crystal & space group & system & functional & volume [Å³ per atom] \\
\hline
InGa3AlSb5 & R3m & -1% biaxial strain in the (0001) plane & r2SCAN & 30 \\